Simulation summary

[r2SCAN-D4/SMD//B3LYP-D4] reaction of SnF3(OSi(OH)3) with H2O in water to yield Si(OH)4 and SnF3(OH), 1 M undissociated species in pure water, implicit solvent only (remark: checked against only a few measurements): Δ_rG(25 °C) = -15.1 kJ mol⁻¹
[DD-r2SCAN] 4H-SiC in P63mc, C on Si's site next to Mg on Si's site, on the hexagonal site of Si and the quasi-cubic site of Si, net spin 3 μB at charge +1 and 2 μB at charge 0 (remark: the spin is unsure): ΔQ (+1/0) = 0.83 amu^½ Å, maximum atomic displacement between charge states +1 and 0 = 0.09 angstrom
[HSE06 hybrid DFT] C in Fd-3m, Li on C's site, net spin 2 μB at charge -1 and 1 μB at charge -2: ΔQ (-1/-2) = 0.54 amu^½ Å, maximum atomic displacement between charge states -1 and -2 = 0.14 angstrom
[r2SCAN ΔSCF] h-BN in P63/mmc, Si on B's site next to Si on B's site, at the measured lattice, charge 0, atom: Si with 4 N at 1.64 to 1.95 Å, part of the defect (remark: such values missed their lab check; the frozen core may make Si's shifts 10 to 20% too large): Si 2p core-level binding energy shift relative to substitutional Si on the B site in charge state +1 = -0.78 eV, Si 2p initial-state CLS vs. Si_B (q = +1) = -0.73 eV, final-state contribution to the Si 2p core-level shift relative to Si on the B site in charge state +1 = -0.05 eV
[r2SCAN+rVV10] B/P co-doped amorphous silica (3 B and 2 P per 14 Si, Si28B6P4O75 supercell), reaction B-O + CH3OH → B-OCH3 + H-O of one molecule with one B-O bond, minimum from a search over such bonds (remark: this method missed its lab check on reaction energies; the glass is a bond-switching model): energy change on reaction, starting from the free gas and the gas-free glass (negative when favoured) = -0.95 eV
[HSE06 on r2SCAN geometries] amorphous In-Ga-Zn oxide (In:Ga:Zn = 1:2:1), O atom (bonded to 2 In and 2 Zn; 3.09 Å from the defect) at interstitial H (charge -1; as a hydroxyl; nearest metals Zn at 2.5 Å, Zn at 2.5 Å, Ga at 2.6 Å, Ga at 2.6 Å and Ga at 2.9 Å) (remark: such values missed their lab check; a learned potential made the glass; metals trap two of the electrons, and in HSE06 such forms are almost never as stable as charge +1; includes a lasting rearrangement of the glass): C_Q(¹⁷O) = 3.70 MHz
[r2SCAN+rVV10] As atom replacing Si at the coincident-lattice interface between orthorhombic Pnma NiSi(010) and two graphene layers, interfacial area of 1.13 nm² per solute, 4:21 surface-cell matching, rotated 12.6°, strains of 2.4% and 1% applied to the graphene (remark: not checked against measurements; an idealized interface, with no sites tried inside the graphene): impurity segregation energy at the most favourable site with respect to a substitutional lattice site in bulk NiSi (negative = exothermic) = -1.32 eV
[PBEsol in Quantum ESPRESSO on r2SCAN+rVV10 geometries] a shorted capacitor of polar (Pca21) Hf0.5Zr0.5O2 (001) between Co-ended CoSi2(001) electrodes, 8 cation planes thick, ordered alloy, fluorite-type CoSi2 strained to fit the film, abrupt single-domain model, polarization counted from cubic fluorite (remark: the same calculation in HSE06 missed its lab check; the electrode is strained by up to 5.1%): E_C − E_F at the interface that the polarisation points away from = 1.23 eV, n-type Schottky barrier with polarisation pointing towards the interface = 2.71 eV, p-type SBH (polarization into the interface) = 1.35 eV
[optB86b-vdW] bilayer of MoSiGeN4 (N-Si-N-Mo-N-Ge-N from the bottom) midway between AbBcBbA BcCaCcB and AbBcBbA CaAbAaC stacking, stacking notation starts at the bottom, capitals mark anions (remark: not checked against measurements): total energy relative to AbBcBbA BcCaCcB stacking = 10.32 meV per unit cell, interlayer distance between facing atomic planes = 3.016 angstrom, potential step ΔV (upper minus lower vacuum) = -1059.9 mV
[binary-encounter-Bethe (BEB) theory on G0W0 levels//ωB97X-D3(BJ)] gaseous V(OH)(OEt)3, name: triethoxo(hydroxo)vanadium (remark: not checked against measurements): σ_max (total electron-impact ionization) = 28.9 Å², energy of the electron-impact ionisation cross-section maximum = 82 eV
[RPBE on r2SCAN geometries] PtAl2 in No. 225, palladium diffusion via vacancies, occupying the Al lattice site, associated with a missing Al atom (remark: not checked against measurements): impurity–vacancy binding energy (positive if attractive) = 0.54 eV
[HSE06-D3(BJ)//r2SCAN+rVV10] dimerized Si(100)-(2×1) with one terminal Si-H bond per dimer atom, etch step Br2(g) → Br (on a further Si) + Br (on a further Si), with the surface's Si-Si parted, and Si-H formed (the first reaction of Br2 near the Si-Si back bond of (*Si)SiBr3; once the site has reacted with 2 HBr), 1.18 nm² surface cell (remark: not checked against measurements): energy change on adsorption of the intact reactant (negative if bound) = -0.45 eV, energy of reaction (infinitely separated reactants to product) = -0.82 eV
[HSE06 on r2SCAN geometries] amorphous phase of In-Ga-Zn-O with 2:1:2 cation stoichiometry, In atom (with a share of the trapped electrons; neighbours O at 2.28, 2.29, 2.34 and 2.42 Å; H at 2.30 Å; nearest metal Zn at 2.81 Å; 1.68 Å from the defect) at an O vacancy with one H 2.1 Å away (charge -1; as H on metal; the missing O was bonded to 3 In and 1 Zn; the metals nearest to the vacant site are Zn at 1.7 Å, In at 1.7 Å, In at 2.1 Å, In at 2.6 Å and Zn at 3.6 Å) (remark: such values missed their lab check, which had only other elements; a learned potential made the glass; it may ionize in a larger cell; metals trap two of the electrons, and in HSE06 such forms are almost never as stable as charge +1): C_Q(¹¹⁵In) = -249 MHz, EFG asymmetry parameter η = 0.36
[HSE06 on r2SCAN+rVV10 geometries] bilayer of GaSe-type GaInS2 (S-In-Ga-S from the bottom) on PtSe2 in AbC AccA stacking, stacking notation starts at the bottom, capitals mark anions, common in-plane lattice imposed on the layers (remark: not checked against measurements): E_VBM(Γ) − E_vac (top side) = -5.621 eV, proportion of the valence-band-edge state localised in layer 1 from the bottom = 100 %, proportion of the valence-band-edge state localised in layer 2 from the bottom = 0.00 %, CBM at Γ vs. vacuum (top surface) = -3.686 eV, fraction of the CBM probability density in layer 1 from the bottom = 3 %, fraction of the CBM probability density in layer 2 from the bottom = 97 %
[r2SCAN meta-GGA] added Be atom in a-Hf41Si11N48, relaxed from the largest voids, site-averaged (remark: a learned potential made the glass): magnetic moment on Be at its relaxed site = 0 μ_B, shortest Be–X distance (X = any atom), relaxed geometry = 1.62 angstrom
[rev-vdW-DF2] MoBr4* dissociation to MoBr3* + Br* on B/Mo(110) with 23.2 B atoms/nm², surface cell area 1.12 nm² (remark: this method missed its lab check on clean surfaces' barriers; the clean surface's value is doubtful; no saddle was found on the path): adsorbate-induced change in the proposed pathway's maximum energy with respect to the clean surface (gas reference) = 4.87 eV
[r2SCAN meta-GGA] Ni2Al3 in No. 164, cadmium diffusion via vacancies, occupying the Al lattice site, associated with a missing Al atom (remark: not checked against measurements; an upper bound; activation energies built on it missed their lab check): migration energy in the (001) plane = 1.10 eV, upper bound on the barrier to 3D long-range migration, E_m = 1.57 eV, peak energy of the highest impurity–vacancy exchange step, measured from the most strongly bound impurity–vacancy pair = 0.57 eV
[r2SCAN ΔSCF on r2SCAN+rVV10 geometries] chlorinated rutile TiO2(110), with 2.6 terminal Cl and 2.6 bridging Cl per nm², C atom (bonded to 2 H, O and C) of intact adsorbed EtOH, coverage 0.87 per nm² (remark: not checked against measurements): C 1s core-electron binding-energy shift referenced to the C with 2 H, O and C neighbours in gas-phase EtOH = 0.23 eV, initial-state part of the C 1s shift (relative to C bonded to 2 H, O and C in gaseous EtOH) = 1.86 eV, final-state (screening) part of the C 1s shift (relative to C bonded to 2 H, O and C in gaseous EtOH) = -1.63 eV
[r2SCAN meta-GGA] amorphous phase of In-Ga-Zn-O with 1:3:6 cation stoichiometry, Zn atom (bonded to 4 O; 3.69 Å from the defect) at an O vacancy holding two H (charge +2; as one H on metal and a hydroxyl; the missing O was bonded to 4 Zn; nearest metals Zn at 1.8 Å, Zn at 2.1 Å, Zn at 2.7 Å, Zn at 2.9 Å and Ga at 3.5 Å) (remark: such values missed their lab check; a learned potential made the glass): electric quadrupole interaction constant C_Q(⁶⁷Zn) = 26.6 MHz, EFG asymmetry parameter η = 0.56
[r2SCAN + harmonic transition-state theory] regular Si-O bond near the interface of SiO2-covered Si0.75Ge0.25(001) strained to the Si lattice constant, 0.8 Å into the amorphous SiO2 from interface 1, total charge 0, reaction: among the atoms of Si-O + HCl, a step that breaks Cl-H and forms Si-Cl and O-H (remark: one path at one site in one model; a more direct path may be much lower; only H's modes are counted, with one too many at the saddle; no tunnelling; not checked against measurements): ratio of forward rate constants for H and D, k_f(H)/k_f(D), at 125 °C = 0.5, ratio of forward rate constants for H and D, k_f(H)/k_f(D), at 400 °C = 0.7
[RPBE//rev-vdW-DF2] Ni(Me-amd) adsorbed on Ni/Si-terminated NiSi(010) (axes b < a < c), Me-amd: N,N'-dimethylacetamidinate (remark: the same calculation in rev-vdW-DF2 missed its lab check): formation energy (reference phases: Ni(s), CH4(g), NH3(g), H2(g)) = 4.08 eV
[PBE0-D3(BJ)//ωB97X-D3(BJ)] gas-phase silylation Mo((CH3)3CN)2Cl2 + Si2H6 → Mo((CH3)3CN)2(SiH3)Cl + SiH3Cl (remark: not checked against measurements): ΔH‡(298 K) relative to separated reactants on the singlet surface = 108.2 kJ mol⁻¹
[HSEsol] HfSiO4 in I41/amd, Y on Hf's site next to interstitial H, in its lowest form at each charge (remark: the pair may not be bound; not checked against measurements): (0/2-) transition level above the valence band = 5.19 eV, d(E_T − E_V)/dp, 0/-2 level = 8 meV/GPa, pressure coefficient of the energy separation from the (0/-2) level up to the CBM = 15 meV/GPa
[r2SCAN meta-GGA] substitutional Y_Hf in a Mo(110)/m-HfO2(010)/Mo(110) stack with 5.6 excess O atoms per nm², site in the monoclinic-phase HfO2 film with 7 O bonds, 10.5 Å from the electrode's outermost plane at interface 2, 9.4×10¹³ cm⁻² (remark: one site in one model; not checked against measurements): E_f(E_F = E_F,electrode) relative to hcp Y and hcp Hf = -0.29 eV
[PBEsol on HSE06 geometries] monoclinic ZrO2 in No. 14, silicon substituting for zirconium complexed with strontium substituting for zirconium, charge -1, spin 1/2, about C1 symmetry, nucleus: Zr with 7 O at 2.03 to 2.24 Å, 2.21 Å from the atom with the most spin (remark: this charge is never the stable one; the isotropic part is numerically unsure by about 3 MHz; the isotropic part lacks core polarization): isotropic ⁹¹Zr HFCC = 6.72 MHz
[HSE06 hybrid DFT] monoclinic HfO2 in No. 14, lanthanum substituting for hafnium complexed with niobium substituting for hafnium, charge -1, spin 1/2, about C1 symmetry, nucleus: O with 1 Nb at 2.04 Å and 2 Hf at 2.07 to 2.12 Å, 2.04 Å from the atom with the most spin: ¹⁷O hyperfine coupling (A_xx + A_yy + A_zz)/3 = 3.27 MHz, ¹⁷O anisotropic hfi parameter (A∥ − a)/2 = -3.91 MHz, net spin within the atom's Voronoi cell = 0.033 electrons, site-projected net spin of p character (PAW sphere) = 0.006 electrons
[RPBE on rescaled r2SCAN geometries] AuAl2 in No. 225, unsupported (110) film with a thickness of 1.49 nm, made, 7-atomic-layer film with current flowing along [1-10] at 300 K (remark: not checked against measurements): width-normalised ballistic conductance for a chemical potential shift of -0.2 eV = 12.8 G₀/nm, width-normalised ballistic conductance for a chemical potential shift of -0.1 eV = 12.9 G₀/nm, width-normalised ballistic conductance for a chemical potential shift of +0.1 eV = 13.0 G₀/nm, width-normalised ballistic conductance for a chemical potential shift of +0.2 eV = 12.0 G₀/nm
[r2SCAN+rVV10] CF2 adsorbed at a fluorinated α-Al2O3(0001) surface carrying 5.1 singly coordinated and 5.1 bridging F atoms per nm², not dissociated, surface concentration 0.73E14 cm-2: net atoms-in-molecules (Bader) charge on the adsorbate = 0.00 e, ΔE_vac on adsorption = -0.74 eV
[ωB97M-V/C-PCM//B3LYP-D4 with no outer waters] exchange reaction H3PO4 + [Te(HPO4)(OH)5]⁻ ⇌ H2O + [TeO(H2PO4)2(OH)3]⁻ in aq. solution, ligand, in any protonation state: phosphate (remark: not checked against measurements, and ωB97M-V/SMD's mean absolute error on binding constants is 9.3 log units): log_10 K (25 °C) = 2.8
[r2SCAN on r2SCAN+rVV10 geometries] CoSi2(111) (bare, Si-Co-Si termination), surface Si atom (bonded to 3 Co and 2 Si, and to Cl and W of the adsorbate; 0.1 Å above the adsorbate-free surface's top heavy atom) beside reacted WOCl4 (split into Cl2OW (on Co and Si), Cl (on Si) and Cl (on Co and Si)), 0.91 nm⁻² coverage (remark: other products may be lower): Si Bader charge (ground state) = 0.74 e, Bader charge on Si in the core-hole state, including the charge of the hole = -0.13 e
[HSE06 hybrid DFT] Al7BN8 in Cm, interstitial Ta, an ordered alloy (remark: a lower state may be missing; a charge may not be stable; the carriers may be the host's own; a further charge may be stable; this method missed its lab check): lowest thermodynamically stable charge state = -2 e
[HSE06 on r2SCAN geometries] BaF2 in No. 225, fluorite structure, uniaxial tension along [100], all other stress components relaxed (remark: the same calculation in r2SCAN missed its lab check; in r2SCAN an instability sets in before the peak): ideal tensile strength estimated at the r2SCAN peak strain = 28.8 GPa